Calculated properties

* Ti5Rh3 (Im-3m): HSE12s (remark: without LO-TO splitting) top optical phonon 287 cm⁻¹
* Na3VTe4 (P-43m): PET-OMAD-S (machine-learned potential) (remark: without LO-TO splitting) top optical phonon 312 cm⁻¹
* intermetallic In₂Sn (Fm3̄m), at the lattice parameters of In₂Ge: GGA-PBEsol (remark: without LO-TO splitting) top optical phonon 140 cm⁻¹
* Sr₂ScAuO₆ (strontium scandium gold oxide) (Fm3̄m): SevenNet-l3i5 (machine-learned potential) (remark: without LO-TO splitting) top optical phonon 730 cm⁻¹
* CoNiAgCu (Pmm2): DFT-LDA (remark: without LO-TO splitting) top optical phonon 280 cm⁻¹
* ordered ZnSiP₁.₅Sb₀.₅ (C2): SevenNet-0 (machine-learned potential) (remark: without LO-TO splitting) top optical phonon 393 cm⁻¹
* AuBSe₂ (I4̄2d): SevenNet-l3i5 (machine-learned potential) (remark: without LO-TO splitting) top optical phonon 506 cm⁻¹
* Ag₂TiS₃ (silver titanium sulfide) (Cc): PET-OMat-S (machine-learned potential) (remark: without LO-TO splitting) top optical phonon 425 cm⁻¹